{"formula": "O migration along the Σ5 (210)[001] symmetric tilt grain boundary in fcc Ag", "xc": "DFT (PBEsol)", "remark": "the same calculation in r2SCAN missed its lab check", "energy of the substitutional O above the most stable state of O there [eV]": 0.07, "energy of the interstitial O above the most stable state of O there [eV]": 0.00}
{"formula": "O diffusion along the Σ7 (111) twist grain boundary in fcc Cu", "xc": "RPBE", "remark": "the same calculation in r2SCAN missed its lab check", "energy of the substitutional O above the most stable state of O there [eV]": 0.42, "energy of the interstitial O above the most stable state of O there [eV]": 0.00}
{"formula": "O diffusion along the coherent interface of Cu(111) with two sheets of h-BN", "case": "1:1 surface unit cells, twist angle 0°, in-plane strain in BN of 0.7% and 0.7%", "xc": "rev-vdW-DF2", "remark": "the same calculation in r2SCAN missed its lab check; an idealized interface", "energy of the substitutional O above the most stable state of O there [eV]": 1.11, "energy of the interstitial O above the most stable state of O there [eV]": 0.00}
{"formula": "diffusion of O through the fcc Au lattice", "xc": "RPBE", "remark": "the same calculation in r2SCAN missed its lab check", "energy of the substitutional O above the most stable state of O there [eV]": 0.00, "energy of the interstitial O above the most stable state of O there [eV]": 0.05}